First-principles data

formula & symmetry & system & method & computed band gap [eV] & lab value \\
\hline
hexagonal TaMoSe$_4$ & #187 & +2.4% [1$\bar{1}$00] uniaxial strain & PBE+D3(BJ) & 0.00 & - \\
Fe2CoMn & P2/m & - & LDA & 0.00 & - \\
rhombohedral MgZnSn$_2$O$_6$ & #146 & under biaxial strain of +3% in the (11$\bar{2}$0) plane & HSE06@PBE & 3.30 & - \\
Co & Im-3m & - & rSCAN & 0.00 & Co (P63/mmc): band gap = 0 eV (a metal, no gap) \\